Calculated properties

Crystal; Symmetry; Functional; Calculated density [g/cm^3]; Decomposition energy (negative if stable) [meV per atom]; Cohesive energy of the solid [eV atom⁻¹]; DOS at E_F [per eV per atom]
lithium niobium sulfide LiNb2S4; No. 12; r2SCAN+rVV10; 4.24; 96; 5.26; 0.29